Pbam Ca2SnO4(010) on P63/mmc MoS2(0001) | r2SCAN+rVV10 | work of separation W$_{sep}$ 0.601 J m-2 | d$_{min}$ (film–substrate) 3.06 Å | interface dipole potential -0.913 eV
LaMg(110) (Pm$\bar{3}$m) deposited on PtTe(0001) (R$\bar{3}$m) | r2SCAN+rVV10 | work of separation W$_{sep}$ 1.77 J m-2 | d$_{min}$ (film–substrate) 2.81 Å | ΔΦ (LaMg relative to PtTe) -1.39 eV
ZnO(11$\bar{2}$0) (P6$_{3}$mc) deposited on BiO$_{2}$(100) (C2/c) | r2SCAN+rVV10 | work of separation W$_{sep}$ 1.00 J m-2 | d$_{min}$ (film–substrate) 2.06 Å | interface dipole potential 1.48 eV
BaHCl(001) (P4/nmm) deposited on BaHBr(001) (P4/nmm) | r2SCAN+rVV10 | work of separation W$_{sep}$ 0.617 J m-2 | d$_{min}$ (film–substrate) 3.27 Å | interface dipole potential -0.621 eV